Computed values

ZnCaO2 (space group #115)
functional: SevenNet-0 (machine-learned potential)
volume: 13.7 Å³/atom

HfMo2N3 (space group C2/m)
functional: DFT-r2SCAN
remark: doubtful: it includes the strain energy of another functional's geometry
formation energy: -0.82 eV/atom

Zr2LaKO6 (space group #123)
functional: DFT (LDA)
remark: doubtful
hole mass (harmonic mean over directions): 1.594 m_e

ZrGeSi2O8 (space group #5), -4.5% equibiaxial strain in (100), other strain components zero
functional: PW91
electron effective mass: 0.69 m_e

WS2, two-dimensional crystal
functional: DFT-PBE
ionization potential: 5.69 eV

gamma′-Fe4C (space group Pm-3m), spins ferromagnetic
functional: DFT (LDA)
remark: doubtful: it includes the strain energy of another functional's geometry
formation energy: 0.14 eV/atom

TiSn2SSe5 (space group P3m1), -1.5% uniaxial strain along [11-20]
functional: r²SCAN+D3(BJ)
energy relative to the unstrained cell: 2.072 meV/atom
uniaxial stress, positive in tension: -1.773 GPa

TaSTe (space group #187)
functional: DFT (LDA)
density of states within about 0.2 eV of the Fermi level: 1.108 states/eV per atom

In3NiPd (space group #156), uniaxial strain ε = +1.5% along [11-20]
functional: DFT-PBEsol
lattice constant a: 4.434 Å
lattice constant c: 5.411 Å
density: 9.088 g/cm³
mean distance to the nearest neighbour: 2.672 Å
shortest distance from Ni to its first shell of neighbours: 2.634 Å
longest distance from Ni to its first shell of neighbours: 3.034 Å

PtCuSn2 (space group P-3m1)
functional: WC
theoretical band gap: 0.00 eV

Sn4CuFe6 (space group #166)
functional: DFT-PBEsol
density of states within about 0.4 eV of the Fermi level: 0.648 states/eV per atom
spin polarisation near the Fermi level: -27.83 %
largest spin moment on one atom: 2.142 μB

InSc2Y2N5 (space group #160)
functional: DFT-PBE
remark: doubtful: it includes the strain energy of another functional's geometry
formation energy: -1.36 eV/atom

Ge7C3 (space group #44)
functional: SevenNet-l3i5 (machine-learned potential)
remark: doubtful: it relaxed to a cell whose proportions differ from the given one's by over 8%
elastic Debye temperature: 338.9 K

ZrFe4Al8 (space group I4/mmm), no spin
functional: DFT-PBEsol
remark: doubtful: the average over energy may be far from the value at the Fermi level itself, and can even change the other way
density of states within about 0.4 eV of the Fermi level: 0.959 states/eV per atom

ordered Na2MgSe0.5S1.5 (space group #42), uniaxial strain ε = +4.5% along [010]
functional: GW (G₀W₀@PBE)
theoretical smallest direct gap: 4.140 eV

Pb2SbNbO6 (space group #38), +2.4% equibiaxial strain in (001), other strain components zero
functional: DFT-PBEsol
electron effective mass: 0.56 m_e